Simulation summary

Within r2SCAN + transition-state theory with a kT/h prefactor, a Si dangling bond (backed by one Ge, one O and one Si) near the interface of SiO2 on Si0.5Ge0.5(001) strained to Si (0.7 Å into the Si0.5Ge0.5 from interface 2, total charge 0, reaction: Si-H → bare Si + H in a nearby bond) (remark: one path at one site in one model; the same calculation in HSE06 missed its lab check) is found to have a log10 of the zero-point-corrected forward rate per second (at 125 °C) of -22.5, a log10 of the zero-point-corrected forward rate per second (at 400 °C) of -7.8, a log10 of the zero-point-corrected reverse rate per second (at 125 °C) of 3.9 and a log10 of the zero-point-corrected reverse rate per second (at 400 °C) of 7.8. an oxygen vacancy near the a-Al$_{2}$O$_{3}$/β-Ga$_{2}$O$_{3}$(-201) interface (1.1 Å into the amorphous Al2O3 from interface 1, total charge +2, reaction: H in the O vacancy + H on a nearby anion → the vacancy + H2) was studied in HSE06 + transition-state theory with a kT/h prefactor (remark: one path at one site in one model; the reactants have a lower arrangement; not checked against measurements), where its log10 of the zero-point-corrected forward rate per second (at 125 °C) equals 8.3 and its log10 of the zero-point-corrected forward rate per second (at 400 °C) equals 10.4. Within r2SCAN + transition-state theory with a kT/h prefactor, an O vacancy near the interface of HfO$_{2}$ on SiO$_{2}$ on Si(110) (1.2 Å into the amorphous SiO2 from interface 1, the upper (110) face of Si against SiO2, total charge 0, reaction: Si-Si + H2 → Si-H + H-Si) (remark: one path at one site in one model; not checked against measurements) is found to have a log10 of the zero-point-corrected forward rate per second (at 125 °C) of -3.4, a log10 of the zero-point-corrected forward rate per second (at 400 °C) of 3.5, a log10 of the zero-point-corrected reverse rate per second (at 125 °C) of -18.5 and a log10 of the zero-point-corrected reverse rate per second (at 400 °C) of -5.4. A Si dangling bond (backed by three Si, a centre of the Pb family) near the interface of SiO$_{2}$ on Si$_{0.75}$Ge$_{0.25}$(110) coherently strained to Si (0.7 Å into the Si0.75Ge0.25 from interface 2, total charge 0, reaction: Si• + H2 → Si-H + H) was studied in HSE06 + transition-state theory with a kT/h prefactor (remark: one path at one site in one model; the released atom ends up bonded, not free; this method missed its lab check), where its log10 of the zero-point-corrected forward rate per second (at 125 °C) equals 2.4, its log10 of the zero-point-corrected forward rate per second (at 400 °C) equals 6.9, its log10 of the zero-point-corrected reverse rate per second (at 125 °C) equals 7.1 and its log10 of the zero-point-corrected reverse rate per second (at 400 °C) equals 9.7. a-Al$_{2}$O$_{3}$/a-InGaZn$_{4}$O$_{7}$ interface with a nearby oxygen vacancy (0.2 Å into the amorphous InGaZn4O7 from interface 2, total charge +2, reaction: H in the O vacancy + H on a nearby anion → the vacancy + H2) was studied in HSE06 + transition-state theory with a kT/h prefactor (remark: one path at one site in one model; not checked against measurements), where its log10 of the zero-point-corrected forward rate per second (at 125 °C) equals 3.8, its log10 of the zero-point-corrected forward rate per second (at 400 °C) equals 7.8, its log10 of the zero-point-corrected reverse rate per second (at 125 °C) equals 1.8 and its log10 of the zero-point-corrected reverse rate per second (at 400 °C) equals 6.5. Within HSE06 + transition-state theory with a kT/h prefactor, a silicon dangling bond back-bonded to three silicon atoms near the interface of Si$_{2}$N$_{2}$O with Si(001) (1.0 Å into the Si from interface 2, total charge 0, reaction: Si-H → bare Si + H on a nearby anion) (remark: one path at one site in one model; this method missed its lab check) is found to have a log10 of the zero-point-corrected forward rate per second (at 125 °C) of -20.6, a log10 of the zero-point-corrected forward rate per second (at 400 °C) of -6.7, a log10 of the zero-point-corrected reverse rate per second (at 125 °C) of -2.7 and a log10 of the zero-point-corrected reverse rate per second (at 400 °C) of 3.9. V_O near the m-ZrO$_{2}$(001)/a-SiO$_{2}$ interface (0.2 Å into the monoclinic ZrO2 from interface 1, total charge +1, reaction: H in the O vacancy → the vacancy + H on a nearby anion) was studied in HISS + transition-state theory with a kT/h prefactor (remark: one path at one site in one model; a route with other bond changes is lower; not checked against measurements), where its log10 of the zero-point-corrected forward rate per second (at 125 °C) equals -19.8, its log10 of the zero-point-corrected forward rate per second (at 400 °C) equals -6.2, its log10 of the zero-point-corrected reverse rate per second (at 125 °C) equals 5.7 and its log10 of the zero-point-corrected reverse rate per second (at 400 °C) equals 8.9. an O vacancy near the SiO$_{2}$/Si(001) interface (model 2) (1.4 Å into the Si from interface 1, total charge 0, reaction: Si-Si + H2O → Si-OH + H-Si) was studied in HISS + transition-state theory with a kT/h prefactor (remark: one path at one site in one model; may include a change elsewhere in the stack; not checked against measurements), where its log10 of the zero-point-corrected forward rate per second (at 125 °C) equals -4.7, its log10 of the zero-point-corrected forward rate per second (at 400 °C) equals 2.7, its log10 of the zero-point-corrected reverse rate per second (at 125 °C) equals -6.6 and its log10 of the zero-point-corrected reverse rate per second (at 400 °C) equals 1.6.